DFT results

Formula, Space group, Case, measured, Method, Remark, Calculated band gap [eV]
monoclinic In4Se5S3, Cm, ordered Cm structure with 33% unlike-atom pairs, -, HSE06+D3, -, 1.02
orthorhombic TaMo6, Fmmm, -, -, DFT-HSE06, -, 0.00
GaAl4As2Sb3, I-4m2, "-1.5% biaxial strain in the (001) plane, other dimensions held", -, DFT-PBEsol, -, 0.88
orthorhombic ScCu3O6, Cmmm, "-1.5% [010] uniaxial strain, lateral dimensions fixed", -, DFT-PBEsol, -, 0.00
hexagonal RbTe, P-62m, at a pressure of 2 GPa, -, DFT-HSE06, -, 1.05
orthorhombic GePb5C5Sn, Pmm2, -, -, TM, -, 0.00
rhombohedral RhFeNi2O6, R3, ordered R3 structure with 100% unlike-atom pairs, -, DFT-PBEsol, -, 0.00
monoclinic Ag4Sb, C2/m, -, -, DFT-r2SCAN, -, 0.00
orthorhombic Cd3Hg2S4Te, Imm2, -, -, revPBE0, -, 1.45
orthorhombic Cu2ZrSe2Te, Imm2, -, -, DFT-PBEsol, doubtful: the gap is so narrow that the bands may be crossed or inverted, 0.05
LaLuAl2O6, P-3m1, -, -, DFT (LDA), -, 3.26
L10 NiPt, P4/mmm, biaxially strained by +1.2% in the (100) plane, "unstrained Pt0.5Ni0.5 (alloy, disordered fcc, Fm-3m): band gap 0 eV (a metal, no gap)", WC, -, 0.00
monoclinic V2Ti3Si4, P2_1/c, biaxially strained by -0.75% in the (001) plane, -, DFT-r2SCAN, -, 0.00
monoclinic TlAsP2Se6, P2_1, -, -, MN15, -, 3.22
monoclinic C6H15N3O7, P2_1, at a pressure of 2 GPa, -, HISS, -, 6.23
LaAlSiO, P63mc, -, -, PBEsol+D3(BJ), -, 0.42